Simulation summary

1. Bi$_{3}$Ti$_{3}$O$_{11}$ (Pn$\bar{3}$), gap: HSE06, wavelength: 248, period: 100, width: 30, height: 150: Meep, on PBEsol ER of the wire-grid polarizer (WGP) at 248 nm 46.5 dB, TM transmittance of the wire-grid polarizer at 248 nm 42 %
2. Pb$_{6}$ZrO$_{8}$ (P2$_{1}$/c), gap: HSE06, wavelength: 248, period: 100, width: 30, height: 150: Meep, on r²SCAN with the gap of HSE06 (remark: a lower bound) ER of the wire-grid polarizer (WGP) at 248 nm 66.1 dB
3. Li2MgGeTe4 (I-4): Meep, on r²SCAN+rVV10 with the gap of HSE06 ER of the wire-grid polarizer (WGP) at 248 nm 44.2 dB, TM transmittance of the wire-grid polarizer at 248 nm 36 %
4. ScMgRuB$_{6}$ (Pbam): Meep, on r²SCAN ER of the wire-grid polarizer (WGP) at 248 nm 28.9 dB, TM transmittance of the wire-grid polarizer at 248 nm 44 %